Computed values

rhombohedral Zn₂PtCa (112̄0) [R3m] (film thickness 4.4 Å) was studied in r2SCAN, where its surface formation energy equals 0.96 J/m².
Within HISS, trigonal Cu₂Ni₃Co (112̄0) [P3m1] (film thickness 6.2 Å) (remark: doubtful: it includes the strain energy of another functional's geometry) is found to have a surface formation energy of 1.27 J/m².